DFT results

r2SCAN+U run on rutile NiF2 (space group P42/mnm), (110) surface, F-terminated, with Ni2F2 beneath finished: site-projected magnetic moment of the outermost Ni atoms = 1.73 μB
DFT-r2SCAN run on Cu2Sb-type MnAlGe (space group P4/nmm), (100) surface, MnAlGe-terminated, with MnAlGe beneath finished: site-projected magnetic moment of the outermost Mn atoms = 3.46 μB
DFT-r2SCAN run on EuAl2Ge (space group Pnma), (210) surface, ending in Al over Ge finished: site-projected magnetic moment of the outermost Eu atoms = 6.82 μB
DFT-r2SCAN run on PrMn2Si2 (space group I4/mmm), (101) surface, terminated by a half-occupied layer of Pr, with Mn beneath (remark: 4f moments left out) finished: site-projected magnetic moment of the outermost Mn atoms = 3.71 μB
DFT-r2SCAN run on Mn2As (space group P4/nmm), (101) surface, Mn-terminated, with Mn and As beneath finished: site-projected magnetic moment of the outermost Mn atoms = 3.87 μB
DFT-r2SCAN run on MnB (space group Cmcm), (001) surface, ending in MnB over MnB finished: site-projected magnetic moment of the outermost Mn atoms = 3.00 μB
DFT-r2SCAN run on tetragonal Rh2MnSb, (101) surface, terminated by a half-occupied layer of Mn, with Rh beneath finished: site-projected magnetic moment of the outermost Mn atoms = 4.20 μB
r2SCAN+U run on NiWO4 (space group P2/c), (110) surface, ending in O over O finished: site-projected magnetic moment of the outermost Ni atoms = 1.64 μB
DFT-r2SCAN run on CuCr2O6 (space group P-1), (010) surface, terminated by a half-occupied layer of Cu, with O beneath finished: site-projected magnetic moment of the outermost Cu atoms = 0.32 μB, site-projected magnetic moment of the outermost Cr atoms = 0.72 μB
r2SCAN+U run on NiNb2O6 (space group P42/mnm), (001) surface, terminated by a half-occupied layer of NiO2, with NbO2 beneath finished: site-projected magnetic moment of the outermost Ni atoms = 1.62 μB
r2SCAN+U run on SrMnF6 (space group R-3), (0001) surface, ending in half a plane of Sr over 3 F finished: site-projected magnetic moment of the outermost Mn atoms = 2.41 μB
DFT-r2SCAN run on BaCo2Ge2 (space group I4/mmm), (103) surface, Co-terminated, with Ge beneath finished: site-projected magnetic moment of the outermost Co atoms = 1.67 μB
DFT-r2SCAN run on RhPt4 (space group I4/m), (101) surface, terminated by a half-occupied layer of Rh, with Pt beneath finished: site-projected magnetic moment of the outermost Rh atoms = 1.00 μB, site-projected magnetic moment of the outermost Pt atoms = 0.24 μB
DFT-r2SCAN run on Ni2O(PO4) (space group I41/amd), (001) surface, terminated by a half-occupied layer of Ni, with 2 O beneath finished: site-projected magnetic moment of the outermost Ni atoms = 1.56 μB
r2SCAN+U run on MnTi2O4 (space group I41/a), (110) surface, terminated by a half-occupied layer of Mn, with O beneath finished: site-projected magnetic moment of the outermost Mn atoms = 4.17 μB
DFT-r2SCAN run on MnCo4Ge6 (space group I-42m), (001) surface, terminated by 2 Ge, with 2 Co beneath finished: site-projected magnetic moment of the outermost Mn atoms = 4.36 μB